r2SCAN gives an In atom (neighbours O at 2.07, 2.12, 2.12 and 2.27 Å; H at 1.80 Å; nearest metal Zn at 2.99 Å; 1.8 Å from the defect) at an O vacancy holding one H (charge 0; as H on metal; the missing O was bonded to 3 In; nearest metals In at 2.0 Å, In at 2.2 Å, In at 2.3 Å, Zn at 3.1 Å and In at 3.1 Å) in amorphous InGaZnO4 (remark: a learned potential made the glass; the structure isn't a minimum in HSE06; it may ionize in a larger cell; this form is never the stable one in HSE06) a local s spin magnetization inside the PAW sphere of -0.004 electrons, an on-site p spin magnetisation within the PAW radius of -0.001 electrons and a d spin density integrated over the atom's PAW sphere of 0.006 electrons.